First-principles data

crystal & space group & system & functional & remark & result \\
\hline
Rh(111) (clean surface) & - & ordered monolayer of the phosphonic acid C8H19O3P (R-PO(OH)2 → RPO3* + H2, R = octyl), areal density 4.02 nm⁻², 1-molecule supercell & rev-vdW-DF2 & this kind of calculation missed its lab check & film thickness from the topmost atom of the uncoated substrate to the topmost atom of the monolayer, ignoring hydrogen 10.5 Å \\
(0001)-oriented β-Si3N4 with 6.0 NH2 and 6.0 NH surface species per nm² & - & band of the antisymmetric N-H stretch of weakly hydrogen-bonded NH2 bonded to Hf and Si (the lower in wavenumber of 2 such; one mode per cell) at the reacting site before the step N-HfCl(NH2)2* + NH3 → N-Hf(NH2)3* + HCl (earlier: HfCl4 binds at N-H and loses Cl as HCl, then NH3 replaces the grafted group's Cl with NH2, releasing HCl (twice)), A_cell = 1.5 nm² & rev-vdW-DF2 & - & mean bond distance of the stretching bonds 1.025 Å \\
α-cristobalite SiO2(101) with 4.9 single silanols per nm² & - & Sb atom (in Br2Sb; bonded to 2 Br, and to O of the surface) of the adsorbed product of the step O-H* + SbBr3 → O-SbBr2* + HBr, coverage 0.61 per nm² & r2SCAN+rVV10 & the product may have lower forms & shortest Sb–Br bond 2.52 Å; Sb-Br bond length (max) 2.58 Å; interatomic distance of the Sb-O bond (adsorbate to substrate) 1.93 Å; vertical position with respect to the top non-H surface atom prior to adsorption 1.2 Å \\
amorphous In-Ga-Zn oxide (In:Ga:Zn = 1:2:1) & - & O atom (bonded to 1 In, 2 Ga and 1 Zn at 1.93 to 2.30 Å), defect-free, quenched sample 7 & HSE06 on r2SCAN geometries & such values missed their lab check; a learned potential made the glass & ¹⁷O quadrupole coupling C_Q (eQV_zz/h) 1.16 MHz \\
wurtzite gallium mononitride & P63mc, #186 & pair made of a substitutional Mn impurity at the Ga site and a substitutional Be impurity at the Ga site, charge +1, Cs symmetry, local vibrational mode: the 2nd highest of 3 found about its light atoms, in a phonon gap & RPBE at r2SCAN's lattice & its lab check passed, but had no case like this & vibrational frequency in the harmonic approximation 455 1/cm \\
adsorbed Hf monomer at a type-B step (triangular microfacet) on Ir(111) & - & - & RPBE & the same calculation in r2SCAN+rVV10 missed its lab check on metal adatoms & adatom adsorption energy at the lower step edge, referenced to the isolated atom (negative if bound) -8.006 eV \\
first intermediate in the aqueous cleavage of the Si-Si bond of Si(OH)3-SiF3 (a cluster model of silicon) by water & - & 3 further explicit waters, in pure water, associative path; at this point: adduct & ωB97M-V/SMD//B3LYP-D4 & - & Si-Si Wiberg bond order (bond to the leaving group) 0.75; partial charge on the central Si from IAO population analysis 1.52 e; charge of the departing Si atom in the intrinsic atomic orbital basis 1.51 e \\
interstitial H in amorphous In-Sn-Zn oxide (In:Sn:Zn = 1:1:1) & - & mean over sites & HISS & a learned potential made the glass; not checked against measurements; leaves out levels buried in the valence band, so may be too shallow; some of its traps are shallow in r2SCAN, and may ionise in a larger cell & εKS − ε_CBM for the occupied defect state, charge -1, hydroxyl with two trapped electrons beside it -1.16 eV \\
AlMeCl2 adsorbed on Si(111), with one H on each top Si atom & - & coverage 0.87 per nm², intact & ωB97M-V//r2SCAN+rVV10 & not checked against measurements; counts from the monomer, though the vapour can be largely dimers & adsorption energy (negative if bound) -0.55 eV \\
substitutional C at the O site with added H near the interface between amorphous Al2O3 and bixbyite In2O3(001) & - & 2.5 Å deep in bixbyite-phase In2O3, relative to interface 1 & r2SCAN & one site in one model; the defect moves or rebonds away from this site; an unsure charge correction; the passivant doesn't stay bonded at the defect; includes a wider rearrangement of the stack; its depth differs with its charge; not checked against measurements & energy gained by binding a free H atom with the Fermi level at the top of the valence band of bixbyite In2O3 5.33 eV; energy gain on capture of a neutral H atom from vacuum (Fermi level at the gap centre of In2O3 in the bixbyite structure, positive if exothermic) 4.50 eV \\
a-InZnO (In:Zn = 1:3) & - & O atom (bonded to 1 In and 3 Zn; 3.67 Å from the defect) at an O vacancy (charge +2; the missing O was bonded to 1 In and 3 Zn; nearest metals Zn at 2.3 Å, In at 2.3 Å, Zn at 2.6 Å, Zn at 2.7 Å and Zn at 2.7 Å) & LAK on r2SCAN geometries & such values missed their lab check; a learned potential made the glass & ¹⁷O quadrupole coupling C_Q (eQV_zz/h) 3.81 MHz \\
planar-constrained hexagonal h-GaN with 16.7% of the cations replaced by Mg and 16.7% by Hf & - & epitaxially strained to the (0001) plane of the wurtzite phase at -2% biaxial strain, single Ga32Mg8Hf8N48 SQS & r2SCAN & not checked against measurements & lattice parameter a 3.219 Å; c 5.189 Å \\
diamond-cubic germanium & - & pair made of F in an interstitial position and substitutional Bi, at the measured lattice, charge 0, atom: F with 4 Ge at 1.94 to 2.51 Å, part of the defect & r2SCAN ΔSCF & such values missed their lab check, which had only other elements; one k-point can split like atoms by about 0.3 eV & F 1s core-level binding energy shift relative to interstitial F in charge state -1 1.33 eV; initial-state contribution to the F 1s core-level shift relative to interstitial F in charge state -1 1.19 eV; F 1s XPS shift due to final-state effects (referenced to interstitial fluorine in the -1 charge state) 0.14 eV \\
monoclinic HfO2 & P21/c & N on O's site next to interstitial Cu, charge +1, spin 1/2, on the O site with 3 Hf at a mean 2.08 Å, about C1 symmetry, nucleus: N with 1 Cu at 1.90 Å and 3 Hf at 2.09 to 2.14 Å, part of the defect, 1.9 Å from the atom with the most spin & HSE06 & - & ¹⁴N Fermi contact hyperfine constant 9.23 MHz; nitrogen-14 anisotropic hyperfine parameter (A∥ − a)/2 7.00 MHz; e²Qq/h (¹⁴N) 2.83 MHz; nuclear quadrupole coupling asymmetry η 0.12; net spin within the atom's Voronoi cell 0.137 electrons; site-projected net spin of s character (PAW sphere) 0.005 electrons \\
the aqueous cleavage of the Si-N bond of Si(OH)3-NHSi(CH3)3 (a cluster model of SiCN) by HF with H3O⁺ & - & 3 further explicit waters, etchant at 1 mol/L, its parts already together, associative path & PBE0-D3(BJ)/SMD//B3LYP-D4 & this method missed its lab check; the change with temperature is unreliable; ωB97M-V's Si-N barriers are far below those from measured etch rates & log10 of the per-bond transition state theory rate in s⁻¹ at 80 °C with 1 M preformed etchant complex 7.9 \\
the reaction Ru(EtCp)2* → Ru(EtCp)* + (EtCp)* on Ru(10-15) precovered with 11.8 H per nm² & - & 1.69 nm² cell & RPBE//rev-vdW-DF2 & - & apparent activation energy relative to the gas-phase reactant 2.06 eV; ETS(covered) − ETS(clean), both relative to the gas phase 1.77 eV \\
a-InGaO (In:Ga = 1:2) & - & In atom (bonded to 5 O; to 6 O without the defect; 2.49 Å from the defect) at an O vacancy (charge +2; the missing O was bonded to 2 In and 1 Ga; nearest metals In at 2.1 Å, Ga at 2.2 Å, In at 2.5 Å, In at 2.9 Å and In at 3.1 Å) & HSE06 on r2SCAN geometries & such values missed their lab check, which had only other elements; a learned potential made the glass; includes a lasting rearrangement of the glass & ¹¹⁵In quadrupole coupling C_Q (eQV_zz/h) 338 MHz \\
Al3Zr & I4/mmm & free-standing 1.94 nm thick (001) film, D023 structure, 13 atomic layers, both faces Al-terminated and cut 2.14 Å above the next Al/Zr layer, 300 K, current along [110] & RPBE on rescaled r2SCAN geometries & not checked against measurements & G_ball/W 13.0 G₀/nm; area-normalized ballistic conductance 0.515 ×10¹⁵ S/m²; per-area ballistic conductance ratio (G/A)/(G/A)_bulk 1.22; electrical conductivity normalized to the bulk value for the same constant relaxation time 1.05 \\
clean (110) surface of InP & - & reaction GeH4(g) → GeH3* + H* (dissociative adsorption; GeH3 goes to the In atom and H to the P atom) at two bonded surface atoms (bare In and bare P), lateral cell area of 1.47 nm² & HSE06-D3(BJ)//r2SCAN+rVV10 & not checked against measurements & adsorption energy before reaction (negative if bound) -0.46 eV; energy change on going from the separated reactants to the product -0.57 eV; reaction energy ΔE, separated reactants → product, at the most favorable site found -1.01 eV \\
the product complex of the gas-phase ligand exchange SnH2(CH3)2 + AlH3 → SnH3(CH3) + AlH2(CH3) & - & singlet & ωB97X-D3(BJ) & - & tin–carbon distance for the bond that the reaction cleaves 4.04 Å; MBO of the Sn–C bond that breaks in the reaction 0.00; aluminum–hydrogen distance for the bond that the reaction cleaves 1.90 Å; MBO of the Al–H bond that breaks in the reaction 0.26; Sn–H distance (bond formed in the reaction) 1.76 Å; Sn-H Mayer bond order (bond formed by the reaction) 0.68 \\
silicon carbodiimide nitride & Aea2, #41 & Pd in an interstitial position & DD-RSH-CAM & a lower state may be missing; less sure for a partly filled d or f shell; a charge may not be stable; this method missed its lab check & (0/-1) CTL above the VBM 5.44 eV; (0/-1) CTL below the CBM 2.02 eV; (-1/-2) CTL above the VBM 5.65 eV; (-1/-2) CTL below the CBM 1.81 eV \\
a 5-atom Sb cluster on bare RuAl(110) & - & lowest form found, unreacted with the surface & PBEsol & the same calculation in r2SCAN+rVV10 missed its lab check & cluster binding energy per atom vs. separated adatoms on the surface (positive = bound) 0.05 eV; energy required to detach a single atom from the cluster onto the bare surface as an isolated adatom 0.08 eV; binding energy per atom relative to free atoms (positive = bound) 4.65 eV; energy cost of dividing into two surface-bound clusters with 3 and 2 atoms 0.11 eV \\
hydroxylated (-111) surface of monoclinic ZrO2, with 4.5 bridging OH per square nanometre & - & ordered monolayer of the silanetriol C8H20O3Si (O-H* + R-Si(OH)3 → O-Si(OH)2R* + H2O, R = octyl) & rev-vdW-DF2 & this kind of calculation missed its lab check; the silanes aren't cross-linked; at one density or more, includes a rearrangement of the surface; at one density or more, protons moved, so the layer isn't quite the equation's product & optimal packing density in terms of energy per molecule, comparing 2.25 and 4.51 2.25 molecules/nm² \\
GaSb & F-43m & under a constant hydrostatic tension of 2 GPa, in tension along [111], other stresses relaxed, stress and strain counted from the hydrostatic state & r2SCAN & - & transverse strain ε_[1-10] under an applied tensile strain of 13.8% -0.9 %; transverse strain ε_[1-10] under an applied tensile strain of 15% -0.9 %; transverse strain ε_[1-10] under an applied tensile strain of 15.6% -0.9 %; transverse strain ε_[1-10] under an applied tensile strain of 16.2% -0.9 %; transverse strain ε_[1-10] under an applied tensile strain of 17.5% -0.8 % \\